As measured, SnSe (Pnma) has a refractive index of 3.9 (orthorhombic distorted rock salt, 300 K). rev-vdW-DF2 gives α-tin selenide (space group Pnma) an onset of strong absorption (10 per μm) of 1.270 eV, a reflectance at 589 nm of 53.05 %, a refractive index at 589 nm of 4.917, an extinction coefficient at 589 nm of 2.623, a refractive index at 193 nm of 0.914 and an extinction coefficient at 193 nm of 1.840.
HSE06 gives CsICl6 (space group R-3) ((0001) in-plane biaxial strain of -4.5%) an onset of strong absorption (10 per μm) of 3.345 eV, a refractive index at 589 nm of 2.215, an extinction coefficient at 589 nm of 0.000, a refractive index at 193 nm of 0.536 and an extinction coefficient at 193 nm of 1.791.
HSE06 predicts that NaLiRaSnTe4 (space group I-4) has an onset of strong absorption (10 per μm) of 2.762 eV, a reflectance at 589 nm of 21.95 %, a refractive index at 589 nm of 2.763, an extinction coefficient at 589 nm of 0.019, a refractive index at 193 nm of 1.679 and an extinction coefficient at 193 nm of 2.017.
HSE12s predicts that SrMg2Te3 (space group P-3m1) has an onset of strong absorption (10 per μm) of 3.153 eV, a reflectance at 589 nm of 23.71 %, a refractive index at 589 nm of 2.898, an extinction coefficient at 589 nm of 0.000, a refractive index at 193 nm of 1.664 and an extinction coefficient at 193 nm of 2.430.
DSH gives SrPdH6 (space group R-3m) (constrained to the SrNiH6 lattice) an onset of strong absorption (10 per μm) of 3.558 eV, a reflectance at 589 nm of 17.44 %, a refractive index at 589 nm of 2.434, an extinction coefficient at 589 nm of 0.000, a refractive index at 193 nm of 1.738 and an extinction coefficient at 193 nm of 1.280.
rev-vdW-DF2 predicts that copper(III) fluoride (space group C2/m) has an onset of strong absorption (10 per μm) of 1.638 eV, a reflectance at 589 nm of 23.71 %, a refractive index at 589 nm of 2.602, an extinction coefficient at 589 nm of 0.817, a refractive index at 193 nm of 1.045 and an extinction coefficient at 193 nm of 0.000.
r2SCAN gives Sc2MnTeO8 (space group Cmmm) (ferromagnetic (001) sheets with alternating magnetization) an onset of strong absorption (10 per μm) of 2.850 eV, a reflectance at 589 nm of 19.41 %, a refractive index at 589 nm of 2.571, an extinction coefficient at 589 nm of 0.089, a refractive index at 193 nm of 2.149 and an extinction coefficient at 193 nm of 1.172.
PBEsol predicts that KCuSe (space group P63/mmc) has an onset of strong absorption (10 per μm) of 2.701 eV, a reflectance at 589 nm of 20.86 %, a refractive index at 589 nm of 2.625, an extinction coefficient at 589 nm of 0.357, a refractive index at 193 nm of 1.845 and an extinction coefficient at 193 nm of 1.582.